1. Nb16CuPt (space group Cmmm): HSE06 (remark: doubtful: it includes the strain energy of another functional's geometry) energy of mixing from Nb8Pt and Nb8Cu in the Fmmm structure 2.094 meV/atom